DFT results

CuAl2 (I4/mcm), (001) surface, outer planes as cut: Cu2/Al4/Cu2/Al4 at depths of 0.0/1.2/2.4/3.7 Å, axes: 6.0 × 6.0 × 4.9 Å | optB88-vdW//rev-vdW-DF2 (remark: not checked against measurements) | surface energy (at mid-range chemical potentials): 1.76 J/m2
Mg-doped polar orthorhombic Hf₀.₅Zr₀.₅O₂ (Pca2₁) with Mg on 3.12% of cation sites and charge-compensating vacancies on 1.56% of O sites, (111) epitaxial film, -2% biaxial strain, alloy modeled by one Zr₁₆Hf₁₅MgO₆₃ SQS | r2SCAN+rVV10 | effective coordination number of O: 3.4 | mean bond length of O: 2.121 Å
alpha-Al₂O₃ (R3̄c), O vacancy, uncharged defects at 1E20/cm3, 300 K, relaxation-time approx. | HSE06 (partly with r2SCAN force constants) + T-matrix and Boltzmann transport (remark: the same calculation in r2SCAN missed its lab check; a lower structure may have been missed; this charge state may not be the stable one) | phonon frequency (below which 50% of the heat is carried): 4.5 THz | phonon mean free path (below which 50% of the heat is carried): 53 nm
gas-phase reaction Sc(vinyl)3 → ScH(vinyl)2 + C2H2 | transition-state theory on ωB97M(2)//PBE0-D3(BJ) (remark: not checked against measurements; the saddle lies below the separated products) | log10 of the high-pressure rate constant in s⁻¹ (200 °C): -4.2 | log10 of the high-pressure rate constant in s⁻¹ (300 °C): -0.6 | log10 of the high-pressure rate constant in s⁻¹ (400 °C): 1.5